Within r²SCAN+rVV10, La8AsP3Se4 (R-3m) is found to have a resistivity times mean free path along worst axis of 24.9 ×10⁻¹⁶ Ω m².

Within DFT (r2SCAN), Y6PdAl (I4/mmm) is found to have a resistivity times mean free path along worst axis of 64.8 ×10⁻¹⁶ Ω m².

Sn2Sc6B (Fm-3m) was studied in DFT (r2SCAN), where its calculated band gap equals 0.0 eV.

AgCeSrSe2S (Cmcm) was studied in r²SCAN+rVV10 shifted to the HSE06 gap, where its refractive index at 589 nm (along a) equals 2.46, its refractive index at 589 nm (along b) equals 2.42 and its refractive index at 589 nm (along c) equals 2.41.

wurtzite-stannite SnHgAg2S4 was studied in hybrid DFT (HSE06), where its calculated band gap equals 1.0 eV. In the lab, SnHgAg2S4 (Pmn21) shows a band gap of 1.32 eV (wurtzite-stannite).

C14H16F2N2O3 (P-1) was studied in r²SCAN+rVV10, where its energy of formation equals -0.3 eV/atom.

Within hybrid DFT (HSE06), Au2Gd4O9 (Pbcn) is found to have a calculated band gap of 3.8 eV.

AuIr3Y2Si4 (P-4m2) was studied in DFT (r2SCAN), where its energy of formation equals -1.0 eV/atom.

PbSe (Cm) was studied in r²SCAN+rVV10, where its nearest neighbours (Pb–Se) equals 2.81 Å.

Within r²SCAN+U, Y2MnPdO6 (P21/c) is found to have a mean Bader charge (Y) of 2.25 e, a mean Bader charge (Mn) of 1.94 e, a mean Bader charge (Pd) of 1.06 e and a mean Bader charge (O) of -1.25 e.

In2BaP2 (R-3m) was studied in r²SCAN+rVV10, where its mean electron mass equals 0.21 m_e.

Zr4Pd7Ga6 (Im-3m) was studied in DFT (r2SCAN), where its absorption of a small sphere in water (400 to 700 nm) equals 15 μm²/μm³ and its absorption of a small sphere in water (700 to 1350 nm) equals 6.2 μm²/μm³.

PbCuAsO4 (P-1) was studied in DFT (r2SCAN), where its hole mass (along [110]) equals 6.1 m_e, its hole mass (at 18° from [10−1]) equals 17 m_e and its hole mass (at 10° from [1−11]) equals 30 m_e.

IrRhSr2O6 (C2/m) was studied in DFT (r2SCAN), where its electrons per atom (filled shells, Rh 4d) equals 7.1, its band centre from the Fermi level (filled shells, Rh 4d) equals -3.06 eV, its electrons per atom (filled shells, Ir 5d) equals 6.6, its band centre from the Fermi level (filled shells, Ir 5d) equals -3.87 eV, its electrons per atom (filled shells, O 2p) equals 5.0 and its band centre from the Fermi level (filled shells, O 2p) equals -3.87 eV.

Na3InP2O8 (P21/c) was studied in DFT (r2SCAN), where its nearest neighbours (P–O) equals 1.51 Å, its nearest neighbours (In–O) equals 2.15 Å and its nearest neighbours (Na–O) equals 2.22 Å.

Zr3Ga2 (P4/mbm) was studied in DFT (r2SCAN), where its interband ε2 (0.5 eV) equals 92, its interband ε2 (0.75 eV) equals 64, its interband ε2 (1 eV) equals 33, its interband ε2 (1.25 eV) equals 24, its interband ε2 (1.5 eV) equals 19 and its interband ε2 (2 eV) equals 11.

Zr4PdZn (P4/mmm) was studied in DFT (r2SCAN), where its energy of formation equals -0.4 eV/atom.

Sn2MnHf6 (P-62m) was studied in DFT (r2SCAN), where its states at the Fermi level equals 0.63 per eV per atom.

Ga2CuS4 (P-42m) was studied in DFT (r2SCAN), where its electrons per atom (filled shells, Cu 3d) equals 9.5, its band centre from the Fermi level (filled shells, Cu 3d) equals -2.08 eV, its electrons per atom (filled shells, Ga 4s) equals 1.0, its band centre from the Fermi level (filled shells, Ga 4s) equals -7.77 eV, its electrons per atom (filled shells, Ga 4p) equals 1.7 and its electrons per atom (filled shells, S 3p) equals 4.6.

GaAg3Sc4 (R-3m) was studied in DFT (r2SCAN), where its absorption of a small sphere in water (400 to 700 nm) equals 22 μm²/μm³ and its absorption of a small sphere in water (700 to 1350 nm) equals 11 μm²/μm³.

Within DFT (r2SCAN), Ca3La2Ru2 (C2/m) is found to have an energy of formation of -0.1 eV/atom.

Within DFT (r2SCAN), Al4Pt3Ni (R3) is found to have a mean Bader charge (Ni) of -0.98 e, a mean Bader charge (Pt) of -2.46 e and a mean Bader charge (Al) of 2.09 e.

Mg5In (Cmmm) was studied in DFT (r2SCAN), where its elastic constant (C44) equals 25.1 GPa, its elastic constant (C55) equals 24.6 GPa and its elastic constant (C66) equals 25.2 GPa.

CuLuRbTe3 (Cmcm) was studied in r²SCAN+rVV10, where its electrons per atom (filled shells, Rb 4p) equals 6.0, its band centre from the Fermi level (filled shells, Rb 4p) equals -11.08 eV, its electrons per atom (filled shells, Lu 5d) equals 2.1, its electrons per atom (filled shells, Lu 4f) equals 14, its band centre from the Fermi level (filled shells, Lu 4f) equals -4.61 eV and its electrons per atom (filled shells, Cu 3d) equals 9.7.